Calculated properties

DFT (r2SCAN) run on Ba2SrZr2O7 (I4/mmm, no. 139) finished: mean Bader charge (Ba) = 1.54 e, mean Bader charge (Sr) = 1.65 e, mean Bader charge (Zr) = 2.63 e, mean Bader charge (O) = -1.43 e
DFT (r2SCAN) run on Ta2Al3 (C2/m) finished: mean Bader charge (Ta) = -0.51 e, mean Bader charge (Al) = 0.34 e
DFT (r2SCAN) run on NdPtSn (Pnma) finished: mean Bader charge (Nd) = 1.59 e, mean Bader charge (Pt) = -1.62 e, mean Bader charge (Sn) = 0.03 e
DFT (r2SCAN) run on Ba2Cu4BiSb3 (P-4m2, no. 115) finished: mean Bader charge (Ba) = 1.28 e, mean Bader charge (Cu) = -0.10 e, mean Bader charge (Bi) = -0.23 e, mean Bader charge (Sb) = -0.64 e
DFT (r2SCAN) run on PbCdF4 (P4/mmm, no. 123) finished: mean Bader charge (Pb) = 1.62 e, mean Bader charge (Cd) = 1.53 e, mean Bader charge (F) = -0.79 e
DFT (r2SCAN) run on La2Rh4PtSb3 (P-4m2, no. 115) finished: mean Bader charge (La) = 1.58 e, mean Bader charge (Rh) = -0.67 e, mean Bader charge (Pt) = -0.82 e, mean Bader charge (Sb) = 0.12 e
DFT (r2SCAN) run on LaRh2SnP (P4/nmm, no. 129) finished: mean Bader charge (La) = 1.62 e, mean Bader charge (Rh) = -0.65 e, mean Bader charge (Sn) = 0.15 e, mean Bader charge (P) = -0.46 e
DFT (r2SCAN) run on CrTi3Se6 (R-3, no. 148) finished: mean Bader charge (Cr) = 1.14 e, mean Bader charge (Ti) = 1.64 e, mean Bader charge (Se) = -1.01 e
DFT (r2SCAN) run on Ca3Cu3Al8 (C2/m) finished: mean Bader charge (Ca) = 1.30 e, mean Bader charge (Cu) = -1.71 e, mean Bader charge (Al) = 0.15 e
r2SCAN+rVV10 run on Pb2HgS3 (C2/m) finished: mean Bader charge (Pb) = 1.07 e, mean Bader charge (Hg) = 0.59 e, mean Bader charge (S) = -0.91 e
DFT (r2SCAN) run on LuOs2Si2 (I4/mmm, no. 139) finished: mean Bader charge (Lu) = 1.78 e, mean Bader charge (Os) = -1.62 e, mean Bader charge (Si) = 0.73 e
DFT (r2SCAN) run on Zr2Rh3Al9 (C2/c) finished: mean Bader charge (Zr) = 1.31 e, mean Bader charge (Rh) = -4.59 e, mean Bader charge (Al) = 1.24 e
r2SCAN+rVV10 run on LaY3Te6 (P21/m, no. 11) finished: mean Bader charge (La) = 1.73 e, mean Bader charge (Y) = 1.86 e, mean Bader charge (Te) = -1.22 e
DFT (r2SCAN) run on Sc2ZrPd3 (P4/mmm, no. 123) finished: mean Bader charge (Sc) = 1.59 e, mean Bader charge (Zr) = 1.45 e, mean Bader charge (Pd) = -1.55 e
r2SCAN+rVV10 run on C12H12CrO6 (R3c) finished: mean Bader charge (Cr) = 1.17 e, mean Bader charge (H) = 0.08 e, mean Bader charge (C) = 0.42 e, mean Bader charge (O) = -1.20 e
DFT (r2SCAN) run on La4ZnIn2 (R-3m, no. 166) finished: mean Bader charge (La) = 1.13 e, mean Bader charge (Zn) = -0.85 e, mean Bader charge (In) = -1.83 e